Simulation summary

HSE06@PBE run on MgCd2Zn3Se6 in P31m, #157, uniaxially strained by +1.2% along [1-100] finished: computed energy gap = 2.15 eV
GGA-PBE run on Ag2BiAsS4 in C2/m (remark: doubtful: the gap is so narrow that the bands may be crossed or inverted) finished: computed energy gap = 0.12 eV
HSE06@PBE run on In3GaO6 in R3, #146 finished: computed energy gap = 2.61 eV
r²SCAN run on In3AlO6 in R3, #146, under biaxial strain of +1.5% in the (11-20) plane finished: computed energy gap = 2.28 eV
PBEsol+D3(BJ) run on Cd2HgSeTe2 in P3m1, #156 finished: computed energy gap = 0.00 eV
WC run on Ti2GeSi3 in C222 finished: computed energy gap = 0.00 eV
HSE06@PBE run on Ge2N2O in Cmc21, +0.8% biaxial strain in the (001) plane finished: computed energy gap = 4.21 eV
AM05 run on Bi4PO4Br in C2/m, #12 finished: computed energy gap = 0.26 eV
HSE06@PBE run on GeSiO4 in Cmmm, #65 finished: computed energy gap = 5.04 eV
HSE06 run on chalcopyrite CuAlTe2, uniaxially strained by -2.4% along [110] finished: computed energy gap = 1.92 eV; vs measured: unstrained CuAlTe2 (I-42d): band gap 2.06 eV
HSE06 run on InAl2As2Sb in Imm2, #44 finished: computed energy gap = 1.40 eV
GGA-PBEsol run on M'-LuTaO4 in P2/c, #13, under biaxial strain of +1% in the (001) plane finished: computed energy gap = 4.02 eV